First-principles data

At the DFT-LDA level, SbInTe<sub>3</sub> (P2<sub>1</sub>/m, monoclinic) shows a calculated electronic band gap of 0.00 eV. According to r2SCAN meta-GGA, C6N6O3 (P63/m) (at 4 GPa) has a calculated electronic band gap of 2.16 eV. At the r²SCAN+SOC level, Hf<sub>3</sub>PtCu<sub>2</sub> (P4/mmm, tetragonal) shows a calculated electronic band gap of 0.00 eV. At the HSE06 hybrid DFT level, TaNi5 (Cmmm) (on the lattice of VNi5) shows a calculated electronic band gap of 0.00 eV.